DFT results

When the reaction AlHF* → AlF* + H* on Al/Rh-terminated RhAl(110) is calculated with harmonic transition-state theory on RPBE//rev-vdW-DF2, the log10 k$_b$ (s⁻¹ per site, unit coverages) at 300 °C is 12.0. When AlMe3 adsorbed on amorphous Si3N4 with 4.3 F and 4.3 NH per nm² (coverage 0.86 per nm², intact) is calculated with RPBE-D3//r2SCAN+rVV10 (remark: not checked against measurements; one small patch, and a learned potential made the glass; the surface is metastable, as it has a lower form), the adsorption energy relative to ½ Al2Me6 is -0.52 eV. We ran r2SCAN+rVV10 on the m-HfO$_2$($\bar{1}$11)-supported Al_6 cluster (bare support) (energetically preferred 3D or upright adsorption geometry) and found that its minimum Al–Al distance within the cluster is 2.48 angstrom, its shortest adsorbate–O(surface) distance is 1.78 angstrom, its Hirshfeld net spin population N↑ − N↓ of the cluster is 0.0 μB and its cluster/support interaction energy with the isolated cluster kept at its adsorbed geometry (positive for attraction) is 6.99 eV. When the reaction Si-F + NH3 → Si-NH2 + HF of one molecule with one Si-F bond in FSG (SiOF) with 7 at.% F (modeled as Si$_{36}$F$_8$O$_{68}$) (at one 1.58 Å bond picked for a low transition state, with the attacked Si bonded to F at 1.58, O at 1.60, O at 1.61 and O at 1.62 Å, and the leaving F to Si at 1.58 Å, the 2nd of 2 such) is calculated with r2SCAN on r2SCAN+rVV10 geometries (remark: barely checked against measurements; the glass is a bond-switching model; other bonds change too; probably about 0.2 eV too low, to judge by coupled cluster on molecules; the highest of 2 saddles), the transition-state energy relative to the gas-phase molecule and pristine glass is 0.69 eV and the reaction barrier measured from the molecule's most stable state beside the bond is 1.00 eV. We ran r2SCAN on r2SCAN+rVV10 geometries on a Hf atom (bonded to 12 C) of intact adsorbed HfCp2Me2 on Mo(110), with half a layer of O in threefold hollows (2×1) (coverage 0.89 per nm²) (remark: at best metastable, as a reacted form is lower) and found that its Bader atomic charge q(Hf) in the electronic ground state is 2.10 e, its atoms-in-molecules (AIM) charge on Hf with the core vacancy present and its charge counted is 1.80 e and its change in adsorbate Bader electron population from the ground state to the core-hole state (overestimates electron transfer) is 0.92. When the reaction O-H* + Si2H6 → O-SiH2(SiH3)* + H2 on amorphous Si$_2$N$_2$O surface terminated with 1.7 NH$_2$, 3.4 OH and 3.4 NH groups per nm² (slab cell with a surface area of 1.18 nm²) is calculated with optB88-vdW//r2SCAN+rVV10 (remark: not checked against measurements; its edge-sharing tetrahedra may be unusually reactive; one patch of a glass that a learned potential made; the slab has a lower form), the reaction energy with the products still adsorbed, referenced to the separated reactants is -1.07 eV and the overall reaction energy, separated reactants to separated products is -1.13 eV. We ran DD-r2SCAN on the Ag interstitial (Ag$_{i}$) in α-quartz silicon dioxide (total spin moment of 0 μB in the +1 charge state and 1 μB in the 0 charge state) (remark: one charge is never the lowest (negative U)) and found that its (+1/0) CTL above the VBM is 8.12 eV and its (+1/0) CTL below the CBM is 2.46 eV. When iridium interstitial in amorphous SiO$_2$ (defect charge -1, E$_F$ at mid-gap, mean over cells (lowest-energy site in each)) is calculated with r2SCAN+rVV10 on r2SCAN geometries (remark: not checked against measurements; a learned potential made the glass), the solution energy with respect to elemental bulk Ir is 5.99 eV and the E$_{sol}$ (ref. free Ir atom) is -1.58 eV. When a shorted capacitor of polar (Pca21) Hf0.5Zr0.5O2 (001) between Si-ended CoSi2(001) electrodes (12 cation planes thick, ordered alloy, fluorite-type CoSi2 strained to fit the film, abrupt single-domain model, polarization counted from cubic fluorite) is calculated with r2SCAN+rVV10 (remark: this method missed its lab check; the electrode is strained by up to 5.1%; includes any change in the interface's bonding), the change in electron barrier height on polarisation reversal (pointing away from the electrode minus towards it) is 0.03 eV, the switching-induced shift of the electron injection barrier, extrapolated to a thick film (P away from minus toward the electrode) is 0.03 eV and the effective charge-screening length l$_{eff}$ is 0.002 angstrom. When tetragonal (P42/nmc) ZrO$_2$:Er with Er at a cation-site fraction of 6.25% and compensating V_O at an O-site fraction of 1.56% (fully relaxed, single Zr$_{30}$Er$_2$O$_{63}$ SQS) is calculated with DFT (r2SCAN) (remark: not checked against measurements), the orientationally averaged ε$_∞$ is 5.01. We ran r2SCAN + Boltzmann transport with a constant mean free path on tetragonal Ru$_4$LaB$_4$ (space group P4$_2$/n, #86) (r2SCAN-relaxed structure) (remark: this method missed its lab check) and found that its normal Hall coefficient at 295 K (low field along a, negative for n-type conduction) is 6.13 ×10⁻¹⁰ m³/C, its R$_H$ (ordinary, B → 0, B ∥ c, T = 295 K, negative if electron-like) is 2.15 ×10⁻¹⁰ m³/C and its ordinary ⟨R$_H$⟩ (295 K, B → 0, orientation average) is 4.80 ×10⁻¹⁰ m³/C. We ran transition-state theory on optB88-vdW//r2SCAN+rVV10 on HfCl4 adsorbed on a full inhibitor layer of bis(dimethylamino)dimethylsilane (bound by SiMe2(NMe2)2 + H* → SiC4H12N* + C2H7N; 1.8 per nm²), less one molecule per cell, on amorphous Al2O3 with 7.2 OH per nm² (1.11 nm² cell, gas at 10 Pa) (remark: not checked against measurements; one patch of a glass that a learned potential made; the slab has a lower form; with estimated vibrations) and found that its common logarithm of the fraction of sites occupied by the intact molecule at equilibrium at 250 °C, disregarding reactions is 0.0. We ran r2SCAN+rVV10 on the antipolar Pbca phase of ZrO$_2$ with Ca substituted on 3.12% of the cation sites and 1.56% of the O sites vacant for charge compensation (Zr$_{31}$CaO$_{63}$ SQS supercell, one configuration, matched to the polar phase's (111) plane at -2% biaxial strain, own lowest-energy orientation) and found that its V per cation is 33.19 Å3 and its mean in-plane stress (tensile positive) is -6.8 GPa. We ran optB88-vdW//rev-vdW-DF2 on loss of one H atom from adsorbed CH$_3$NH$_2$ to the surface, forming CH$_2$NH$_2$* and H*, on Si-terminated CoSi$_2$(111) (remark: not checked against measurements) and found that its surface reaction energy ΔE, each adsorbate in its own cell is 0.62 eV. When an In atom (bonded to 6 O; 3.68 Å from the defect) at an O vacancy holding two H (charge 0; as two H on metals; the missing O was bonded to 4 In; nearest metals In at 2.1 Å, In at 2.2 Å, In at 2.7 Å, In at 3.0 Å and In at 3.5 Å) in amorphous oxide of In and Zn in the atomic ratio 2:1 is calculated with LAK on r2SCAN geometries (remark: such values missed their lab check, which had only other elements; a learned potential made the glass; the structure isn't a minimum in HSE06), the nuclear quadrupole interaction constant C_Q(¹¹⁵In) is -76 MHz. We ran rev-vdW-DF2 on the cleavage of adsorbed SiBr$_2$I$_2$ into adsorbed SiBrI$_2$ and one Br adatom on the Si-terminated (021) face of TiSi$_2$ in the C49 structure (lattice constants ordered a < c < b) (remark: not checked against measurements; the surface itself rearranges; an adsorbate has partly split) and found that its surface reaction energy ΔE, each adsorbate in its own cell is -1.78 eV. When a regular Si-N bond near the interface of nitrided SiO2 on Si(001) (1.5 Å into the amorphous SiO2 from interface 1, total charge 0, reaction: Si-N + H2 → Si-H + H-N) is calculated with HISS (remark: one path at one site in one model; may include a change elsewhere in the stack; not checked against measurements), the energy at the top of the minimum-energy path relative to the unreacted neutral site and isolated H$_2$ is 2.54 eV and the FS energy referenced to the separated reactants, neutral site and gas-phase H$_2$ is 0.40 eV. When the band of the symmetric C-H stretch of CH3 bonded to N (the higher in wavenumber of 2 such; one mode per cell) at the reacting site after the step Hf(NEtMe)4 → Hf(NEtMe)3* + NEtMe* on p(2×2) buckled-dimer reconstruction of clean Si(100) (A$_{cell}$ = 1.2 nm²) is calculated with r2SCAN+rVV10 (remark: the product may have lower forms), the average length of the bonds undergoing the stretching vibration is 1.096 angstrom and the Cartesian harmonic force constant k coupling the two atoms along their bond is 29.1 eV/Å². When the gas-phase reaction [Ta(OEt)5]2 → 2 Ta(OEt)5 is calculated with a collision-limit estimate on PBE0-D3(BJ) (remark: not checked against measurements), the log10 of an upper bound on the high-pressure rate constant in s⁻¹ at 200 °C is 5.3, the log10 of an upper bound on the high-pressure rate constant in s⁻¹ at 300 °C is 8.1 and the log10 of an upper bound on the high-pressure rate constant in s⁻¹ at 400 °C is 10.1. We ran transition-state theory on r2SCAN+rVV10 on the reaction [C5H7O2]* + MoCl5 → Cl* + [C5H7O2]MoCl4* at a full inhibitor layer of acetylacetone (enol) (bound by Hacac + OH* → C5H7O2* + H2O; 2.8 per nm²), less one molecule per cell, on model native oxide of Cu: Cu$_2$O(100), bridging OH coverage 5.6 per nm² (A = 1.43 nm², P = 10 Pa) (remark: not checked against measurements; its electronic state is in doubt; other bonds change too; the product can fall back, so it assumes a further step that takes 1 s; with estimated vibrations) and found that its log10 of the net turnover frequency in s⁻¹ at 250 °C, neglecting competing reactions is -13.2, its log10 of the net turnover frequency in s⁻¹ at 400 °C, neglecting competing reactions is -10.3 and its log10 of the net turnover frequency in s⁻¹ at 550 °C, neglecting competing reactions is -8.4. We ran r2SCAN-D4/SMD//B3LYP-D4 with no outer waters and a literature proton hydration energy on the aqueous equilibrium H2SO4 ⇌ HSO4⁻ + H⁺ (ligand, in any protonation state: sulfate) (remark: the same calculation in ωB97M-V/SMD missed its lab check; the method's mean absolute error on like measurements is 3.4 log units) and found that its acid dissociation constant (pKa) at 25 °C is -9.0. When the reaction P-O + H2O → P-OH + H-O of one molecule with one P-O bond in Si$_{32}$P$_4$O$_{74}$ model of phosphosilicate glass with one phosphorus atom per eight silicon atoms (single representative site, bond length 1.54 Å, bond angle 157° at the leaving O, nearest neighbors 4 O for the attacked P and 1 P and 1 Si for the leaving O) is calculated with PBE0-D3(BJ) on r2SCAN+rVV10 geometries (remark: the same calculation in r2SCAN+rVV10 missed its lab check on reaction energies; the glass is a bond-switching model), the E(product) − E(empty glass) − E(free molecule) is 0.62 eV. When a Pd atom occupying a Si lattice site (Pd$_{Si}$) in 4H-silicon carbide (4H phase, 1×10²⁰ defects/cm³ on Si h sites, -1 charge state, spin moment 3 μ$_B$ each, excluding scattering by free carriers, isotropic average) is calculated with PBEsol (partly with r2SCAN force constants) + T-matrix and Boltzmann transport (remark: the same calculation in r2SCAN missed its lab check on dopants that give free carriers; the defect's scattering is probably a little low; leaves out scattering by the defect's spin or reorientation; from a small supercell, whose images affect the defect strongly), the lattice thermal conductivity (LTC) at T = 200 K is 229 W m-1 K-1, the lattice thermal conductivity (LTC) at T = 400 K is 117 W m-1 K-1 and the lattice thermal conductivity (LTC) at T = 600 K is 82.8 W m-1 K-1. We ran r2SCAN+rVV10//rev-vdW-DF2 on Co(CO)$_4$(ads) → Co(CO)$_3$(ads) + CO(ads) on Co(0001) (remark: this method puts whole depositions too far uphill; a ligand is bound by another atom than usual; its magnetic state may differ from rev-vdW-DF2's) and found that its surface reaction energy ΔE, each adsorbate in its own cell is -0.14 eV. When the reaction PH* → P* + H* (decomposition of an adsorbed fragment; the group's H moves to a surface Ge atom that is two bonds from its site) bridging the two atoms of one dimer (Ge and Ge) on otherwise clean Si(001)-2×1, with its top layer of Ge (2.36 nm² cell) is calculated with transition-state theory on r2SCAN+rVV10 (remark: this method missed its lab check on barriers), the log₁₀ of the first-order rate constant for barrier crossing at 400 °C, in s⁻¹ is 2.9, the log₁₀ of the first-order rate constant for barrier crossing at 600 °C, in s⁻¹ is 5.2, the log₁₀ of the first-order rate constant for barrier crossing at 800 °C, in s⁻¹ is 6.6 and the log₁₀ of the first-order rate constant for barrier crossing at 1000 °C, in s⁻¹ is 7.6. We ran scalar-relativistic r2SCAN on a free pair of neutral silicon and iron atoms (lowest-energy state found, with respect to the isolated atoms) (remark: not checked against measurements) and found that its interatomic potential at 1.8 Å is -1.563 eV and its interatomic potential at 2 Å is -2.562 eV. We ran ωB97M-V/SMD//B3LYP-D4 on Zr(OH)$_3$–NH$_2$ in an aqueous environment (before any attack on the bond shown by the dash, its lowest tautomer has a proton moved) and found that its Zr-N Wiberg bond order (bond to the leaving group) is 0.39, its IAO charge on the central Zr atom is 1.72 e, its partial charge on the leaving nitrogen from intrinsic atomic orbital analysis is -0.81 e, its HOMO level is -10.440 eV and its LUMO energy level (E$_{LUMO}$, potentially a diffuse state) is 0.612 eV. We ran PBEsol ΔSCF on r2SCAN+rVV10 geometries on a Ga atom (in GaHO; bonded to O, and to 4 O of the surface) of the adsorbed product of the step (O)2GaEt* + H2O → (O)2Ga(OH)* + C2H6 (earlier: GaEt3 binds at O-H and loses Et as C2H6, then the grafted group loses Et as C2H6 to another O-H) on OH-covered β-Ga$_2$O$_3$(010) (terminal hydroxyl density 5.8 nm⁻², bridging hydroxyl density 5.8 nm⁻²) (surface coverage 0.73 nm⁻²) (remark: its lab check passed, but had no case like this; its calibration, in a metal, may not carry over; the product may have lower forms) and found that its Ga 2p3/2 binding energy (referenced to the vacuum level of the adsorbate-free surface, calibrated to one measured line) is 1122.20 eV. We ran DFT (r2SCAN) on an In atom (bonded to 5 O; 3.74 Å from the defect) at an O vacancy (charge +2; the missing O was bonded to 1 In, 1 Ga and 2 Zn; nearest metals Ga at 1.9 Å, In at 2.1 Å, Zn at 2.5 Å, Zn at 2.5 Å and In at 3.7 Å) in amorphous InGaZnO4 (cooled at 3 K/ps) (remark: not checked against measurements; a learned potential made the glass; without the cell's charged background, about 0.2 eV higher per unit of positive charge; with the core hole its sign may differ) and found that its In 1s binding energy shift without final-state effects, relative to the In average in the defect-free film is 0.43 eV and its initial-state ΔBE(In 1s) vs. the same atom without the defect is 0.30 eV. We ran ωB97M-V without VV10//ωB97X-D3(BJ) on gaseous CoHF2 (name: difluorohydridocobalt) and found that its μ is 0.04 D. When tetrakis(ethylmethylamido)hafnium adsorbed on a full inhibitor layer of ethanol (bound by EtOH → C2H5O* + ½ H2; 4.7 per nm²) on clean copper (111) surface (A = 1.48 nm², P = 10 Pa) is calculated with transition-state theory on optB88-vdW//r2SCAN+rVV10 (remark: not checked against measurements; with estimated vibrations), the common logarithm of the fraction of sites occupied by the intact molecule at equilibrium at 250 °C, disregarding reactions is -8.2. We ran DFT-PBEsol on orthorhombic V$_2$Nb$_4$Si$_5$ (space group Ibam, #72) (r²SCAN meta-GGA geometry, axes labelled b, a, c from longest to shortest) and found that its G/A (ballistic) across (111) is 0.417 ×10¹⁵ S/m².